Ti₂HfSiO₈ [Pm] | PBEsol | CBM effective mass: 1.08 m0
ordered Mg₀.₅Cd₀.₅S [R3̄m] | PBEsol | CBM effective mass: 0.28 m0